Calculated properties

HSE predicts that the Hf–Hf complex (HfAl–HfAl) in AlN (charge 0, spin 1, about Cs symmetry, nucleus: Al with 4 N at 1.84 to 1.90 Å, 3.19 Å from the atom with the most spin, mean of 2 alike) (remark: the ground state is unsure) has an e²qQ/h of ²⁷Al of 2.86 MHz, a quadrupole asymmetry parameter of 0.61, a spin density integrated over the atom's Voronoi cell of 0.012 electrons, a PAW-sphere s spin population of the atom of 0.005 electrons, a local p-channel spin population (PAW-sphere projection) of 0.005 electrons and a d-orbital spin population in the atom's PAW sphere of 0.001 electrons.
PBEsol on HSE06 geometries predicts that the Hf–La complex (HfAl–LaAl) in alpha-Al₂O₃ (charge +2, spin 1/2, about C1 symmetry, nucleus: Al with 6 O at 1.78 to 2.03 Å, 1.97 Å from the atom with the most spin) has an e²qQ/h of ²⁷Al of 5.22 MHz and a spin density integrated over the atom's Voronoi cell of -0.005 electrons.